Task: estimate the HSE06 result for C$_{10}$H$_8$ClNO in P-1, #2.
Answer: theoretical band gap 3.88 eV

Task: estimate the r2SCAN+rVV10 result for K$_2$RuONBr$_5$ in Pnma, #62.
Answer: volume 26.4 Å³/atom